compound	symmetry	system	theory	remark	result
spinel Ni₂GeO₄	-	Sn_Ni, doped with 25% tin	r²SCAN	doubtful: the moment doesn't fit the electron count, so bands are partly filled on this k-mesh	net spin moment of the cell 4.576 μB; largest spin moment on one atom 1.505 μB
Ca₂Pd₃Bi	R3̄m, no. 166	Hᵢ (q = 0), 24-site supercell, all Δμ = 0 relative to the elemental phases	GGA-PBEsol	-	formation energy -0.25 eV
LaY₃S₆	P2₁/m, no. 11	(010) slab, 4.0 Å thin film	GGA-PBEsol	-	electron affinity 3.60 eV
D024 TiPd₃	P6₃/mmc, no. 194	Re_Ti (site 2 of 2), 1/12 substitution	r²SCAN	doubtful	substitution energy 3.95 eV
Ba₂Sc₂Au₂Te₃Se₃	Pm, no. 6	-	HSE	-	volume 28.9 Å³ per atom
Y₂TaPt₄Ge₃	C222, no. 21	-	SOGGA	-	density of states within about 0.4 eV of the Fermi level 0.585 states/eV per atom
Cs₂NaAs	P6₃/mmc, no. 194	-	GGA-PBEsol	doubtful: it relaxed to a cell whose proportions differ from the given one's by over 8%	volume 38.7 Å³ per atom
CsMgP	P4/nmm, no. 129	-	HSE12	-	calculated band gap 2.36 eV
Hf₇C₃	R3̄m, no. 166	V_C (q = 0) (site 2 of 2), Hf-rich limit, 30-atom supercell	HSE	doubtful: it includes the strain energy of another functional's geometry	formation energy 0.37 eV
Sc₃FeGa₃Sn₂	P6̄2m, no. 189	-	GGA-PBEsol	without LO-TO splitting	highest zone-center phonon 254 cm⁻¹
SrHOCl	P6₃mc, no. 186	(112̄0) slab, 8.2 Å thin film	HISS	-	calculated smallest direct gap 6.496 eV
rhombohedral KNbO₃	-	Mn_Nb, 1/7 substitution	AM05	doubtful	net spin moment of the cell 3.919 μB
SrH₁₂O₆Cl₂	P321, no. 150	Se_Cl, 1/4 substitution	HSE	-	calculated widest gap near the Fermi level 2.847 eV; calculated gap between filled and empty levels 2.029 eV; net spin moment of the cell 1 μB; largest spin moment on one atom 0.538 μB
TaCo₈	I4/mmm, no. 139	-	PET-OMat-S (machine-learned potential)	-	lowest optical phonon at the zone centre (negative if imaginary) 118.9 cm⁻¹
MgZnGe3O8	Cm	neutral H interstitial, 26-atom cell, from the pure elements	DFT-LDA	doubtful: it includes the strain energy of another functional's geometry	formation energy 1.15 eV
Sc₆In₂N	Fm3̄m, no. 225	(111) slab, 15.4 Å thin film	HSE	-	density of states within about 0.2 eV of the Fermi level 0.717 states/eV per atom